amorphous In-Ga-O with In:Ga = 1:2, Ga atom (bonded to 4 O; 2.59 Å from the defect) at interstitial H (charge -1; as a hydroxyl; nearest metals In at 2.5 Å, In at 2.5 Å, Ga at 2.5 Å, Ga at 2.6 Å and In at 2.6 Å) | HSE06 on r2SCAN geometries (remark: such values missed their lab check; a learned potential made the glass; metals trap two of the electrons, and in HSE06 such forms are almost never as stable as charge +1; the sign means little, as η is near 1) | quadrupole interaction constant C_Q of the ⁷¹Ga nucleus: -27.6 MHz
amorphous In-Ga oxide (In:Ga = 1:5), Ga atom (bonded to 5 O; 2.19 Å from the defect) at an O vacancy holding one H (charge -1; as H on metal; the missing O was bonded to 3 Ga; nearest metals Ga at 1.7 Å, Ga at 1.8 Å, Ga at 2.2 Å, In at 3.2 Å and Ga at 3.4 Å) | r²SCAN (remark: such values missed their lab check; a learned potential made the glass; metals trap two of the electrons, and in HSE06 such forms are almost never as stable as charge +1; the sign means little, as η is near 1) | quadrupole interaction constant C_Q of the ⁷¹Ga nucleus: -10.3 MHz | quadrupole asymmetry parameter η: 0.94
amorphous 1:4:1 indium-gallium-zinc oxide, Ga atom (bonded to 5 O; to 4 O without the defect; 3.35 Å from the defect) at interstitial H (charge -1; as H on metal; nearest metals In at 1.8 Å, Ga at 2.2 Å, Ga at 2.5 Å, Ga at 2.7 Å and In at 2.8 Å) | HSE06 on r2SCAN geometries (remark: such values missed their lab check; a learned potential made the glass; usually not the lowest form at this charge; includes a lasting rearrangement of the glass) | quadrupole interaction constant C_Q of the ⁷¹Ga nucleus: 16.3 MHz
amorphous Ga2O3, Ga atom (bonded to 4 O; 2.25 Å from the defect) at interstitial H (charge -1; as a hydroxyl; nearest metals Ga at 2.3 Å, Ga at 2.5 Å, Ga at 2.7 Å, Ga at 2.8 Å and Ga at 3.0 Å) | LAK on r2SCAN geometries (remark: such values missed their lab check; a learned potential made the glass; metals trap two of the electrons; includes a lasting rearrangement of the glass) | quadrupole interaction constant C_Q of the ⁷¹Ga nucleus: -24.5 MHz